MgHg3S4 (space group P-43m)
functional: LDA
min. optical phonon freq. at Γ (imag. as negative): 21.41 cm⁻¹

cubic cesium silver bismuth bromide
functional: HSE06
theoretical band gap: 2.2 eV
lab value: band gap = 2.1 eV (double perovskite, single crystal, indirect)

Ba2SnS3 (space group C2/c)
functional: optB86b-vdW
remark: doubtful: it includes the strain energy of another functional's geometry
formation energy: -1.7 eV atom⁻¹

SrLaF5 (space group C2/c)
functional: HSE06
maximum phonon frequency at Γ (simulation cell): 424.9 cm⁻¹

TaV3Mo4 (space group Pmmm)
functional: HSE06
average DOS within approximately ±0.2 eV of the Fermi level: 0.605 states/eV per atom

Ti2W2CN (space group I-4m2)
functional: WC
remark: doubtful: it includes the strain energy of another functional's geometry
formation energy: -0.7 eV atom⁻¹

CoCu2In2 (space group P3m1), on the lattice of CoAu2In2
functional: PET-OMat-S (machine-learned potential)
remark: without LO-TO splitting
ω_max(Γ): 168 cm⁻¹

CaZnN (space group P42/mmc)
functional: SevenNet-l3i5 (machine-learned potential)
bulk modulus B: 77 GPa